DFT results

Calculations on CdSnCl6 (P312) with DFT-r2SCAN yield a bulk modulus of 36 GPa.